First-principles data

W_i in c-boron arsenide was studied in r2SCAN with HSE06 band edges (remark: a lower state may be missing), where its ZPL energy for electron capture by the +1 charge state equals 1.13 eV, its reorganization energy for electron capture by the q = +1 defect equals 0.15 eV, its average phonon energy for electron capture in charge state +1 equals 39 meV, its lower limit of the Huang-Rhys parameter for electron capture at q = +1 equals 3.8, its configuration-coordinate crossing-point barrier for electron capture by the +1 charge state equals 1.65 eV and its emission bandwidth at 300 K for electron capture by a center of charge +1 equals 0.22 eV.
the gas-phase ion-pair formation e⁻ + GaCl(NEt2) → Ga(NEt2)⁺ + Cl⁻ + e⁻ was studied in r2SCAN-D4//ωB97X-D3(BJ) (remark: not checked against measurements), where its thermodynamic threshold energy at 0 K equals 6.24 eV.
Ge_Ni in nickel monosilicide (space group Pnma, #62) (rich limits from the elemental reference phases or the onset of spontaneous vacancy formation, neglecting secondary compound phases) was studied in optB86b-vdW on r2SCAN geometries (remark: not checked against measurements), where its heat of solution of bulk germanium at the Ni-rich limit equals 3.41 eV and its heat of solution of bulk germanium at the Si-rich limit equals 2.43 eV.
the aqueous conversion of [Pb(HPO4)(H2O)3] (seesaw, singlet, ligand bound by 1 phosphoryl O, protonated at phosphoryl O) to [Pb(HPO4)(H2O)4] (square pyramidal, singlet, ligand bound by 1 phosphoryl O, protonated at phosphoryl O) (balanced by liquid water; ligand, in any protonation state: phosphate) was studied in ωB97M-V/SMD//B3LYP-D4 with 12 explicit outer waters and a learned potential's vibrations (remark: not checked against measurements; unsure by about 10 kJ/mol), where its standard Gibbs free energy change at 25 °C equals 5.0 kJ mol⁻¹.
Within DFT-r2SCAN, Al-substituted In2O3 (Ia-3, 3.12% of In atoms replaced, dopant density 9.5×10²⁰ cm⁻³) (neutral dopant in a periodic supercell, site coordinated by 6 O, undoped r2SCAN lattice parameters, site symmetry -3, without SOC) (remark: not checked against measurements; another form is close in energy, and other methods may prefer it) is found to have a change in energy with doping of the lowest level arising from valence band edge splitting of -0.232 eV, a spectral weight w of the lowest-lying state split from the VB edge of 7 %, a doping-induced shift of the second-lowest sublevel of the split valence band edge of 0.032 eV and a second-lowest-sublevel spectral weight of the split valence band edge E_v of 88 %.
Within ωB97M-V//r2SCAN+rVV10, the reaction H(g) + NH2* → NH* + H2(g) (abstraction by a radical) at a surface C atom at a step's edge on otherwise H-covered 4H-SiC(0001) with bilayer steps (a neighbouring C bears H, 2.62 nm² cell) (remark: not checked against measurements) is found to have a net reaction energy including product desorption, from separated reactants to separated products of -0.50 eV.
Si2H6 adsorbed on the bare a-InGaZnO4 surface (a = amorphous) (intact molecule, surface coverage 0.86 nm^-2) was studied in r2SCAN+rVV10 (remark: one small patch, and a learned potential made the glass; at best metastable, as a reacted form is lower in r2SCAN+rVV10), where its vacuum level shift ΔE_vac due to adsorption equals -0.29 eV.
V_As in zincblende gallium(III) arsenide (space group F-43m, #216) (charge +2, spin 1/2, about C3v symmetry, nucleus: Ga with 3 As at 2.41 to 2.42 Å, with the most spin, mean of 3 alike) was studied in PBEsol on HSE06 geometries (remark: this charge is never the stable one), where its spin-up minus spin-down electron count in the atom's Voronoi cell equals 0.176 electrons.
tetragonal (P42/nmc) HfO2 with Ti on 6.25% of the cation sites (clamped to the polar phase's (111) plane at -1% biaxial strain, in its own lowest orientation, one quasi-random Hf30Ti2O64 cell) was studied in DFT (LDA) (remark: not checked against measurements; the tetragonal cell is distorted, and is tetragonal only on average), where its smallest pseudocubic lattice constant equals 5.011 Å, its intermediate edge length of the pseudocubic cell equals 5.012 Å and its max(a_pc, b_pc, c_pc) equals 5.126 Å.
Within CCSD(T)//PBE0-D3(BJ), the gas-phase reaction Ga(NEtMe)3 + H2S → Ga(NEtMe)2(SH) + HNEtMe (remark: not checked against measurements) is found to have a reaction enthalpy ΔH_r at T = 298 K of -58.1 kJ mol⁻¹.
Within DFT-HSE06, Co_Zr in m-zirconium oxide (minimum-energy configuration at every charge state) (remark: not checked against measurements) is found to have a (2-/1-) double acceptor level above the valence band of 2.10 eV, a pressure coefficient of the (-1/-2) charge transition level with respect to the valence band edge of 23 meV/GPa and a linear pressure coefficient of E_CBM − ε(-1/-2) of -26 meV/GPa.
The etch step (*O)Si(OH)3 + H2O(g) → *OH + Si(OH)4(g) (H2O breaking the last Si-O back bond, with a neighbouring group of the surface as the proton's relay; once the site has reacted with 2 H2O) on single-silanol-terminated (101) surface of α-cristobalite SiO2 with a hydroxyl density of 4.9 nm⁻² (lateral cell size: 1.63 nm²) was studied in transition-state theory on RPBE//r2SCAN+rVV10 (remark: r2SCAN+rVV10 missed its lab check on barriers), where its base-10 logarithm of the reaction rate in s⁻¹ per unoccupied site, starting from the gaseous reactant at 1 Torr and 25 °C equals -23.2, its base-10 logarithm of the reaction rate in s⁻¹ per unoccupied site, starting from the gaseous reactant at 1 Torr and 250 °C equals -13.0, its base-10 logarithm of the reaction rate in s⁻¹ per unoccupied site, starting from the gaseous reactant at 1 Torr and 600 °C equals -7.4, its base-10 logarithm of the first-order rate constant in s⁻¹ for reaction of the adsorbed reactant at 25 °C equals -16.9, its base-10 logarithm of the first-order rate constant in s⁻¹ for reaction of the adsorbed reactant at 250 °C equals -4.6 and its base-10 logarithm of the first-order rate constant in s⁻¹ for reaction of the adsorbed reactant at 600 °C equals 1.9.